1. C₂O₆RhTl in R3̄, rhombohedral: r²SCAN in-plane (ab) electron effective mass 4.4 m_e, electron effective mass along c 34 m_e